tetragonal ZrO2 (P42/nmc) whose cation sites are 3.12% La and 3.12% Ga and whose O sites are 1.56% vacant for charge compensation, unstressed, disorder represented by a single Zr30LaGaO63 quasirandom cell by HSE06 on r2SCAN+rVV10 geometries (remark: the same calculation in r2SCAN+rVV10 missed its lab check) → energy relative to the polar Pca21 phase -11.1 meV per formula unit
bare TiN(100) surface, reaction [C6H13S]* + Ru(tmm)(CO)3 → [C6H13S]Ru(tmm)(CO)2* + CO (Ru(tmm)(CO)3 = tricarbonyl(trimethylenemethane)ruthenium) at a full inhibitor layer of hexanethiol (bound by HexSH → C6H13S* + ½ H2; 5.6 per nm²), less one molecule per cell,, 1.78 nm² slab cell, gas phase at 10 Pa by transition-state theory on optB88-vdW//r2SCAN+rVV10 (remark: not checked against measurements; a higher saddle may lie on the way; an unconfirmed saddle; its electronic state is in doubt; other bonds change too; with estimated vibrations) → log10 of the net rate per site in s⁻¹, ignoring competing reactions (150 °C) -30.2, log10 of the net rate per site in s⁻¹, ignoring competing reactions (250 °C) -24.9, log10 of the net rate per site in s⁻¹, ignoring competing reactions (350 °C) -21.3
the gas-phase dissociative electron attachment e⁻ + SOCl2 → SCl2⁻ + O by CCSD(T)//ωB97X-D3(BJ) (remark: not checked against measurements) → thermochemical threshold energy at 0 K 2.31 eV
Si, Al(Si)-O(i), charge 0, spin 1/2, about Cs symmetry, nucleus: Si with 4 Si at 2.31 to 2.36 Å, 2.31 Å from the atom with the most spin by DD-PBE0 on HSE06 geometries (remark: this charge is never the stable one; probably depends on the cell's size; sensitive to the k-mesh) → net spin on the atom (in its Voronoi cell) 0.034 electrons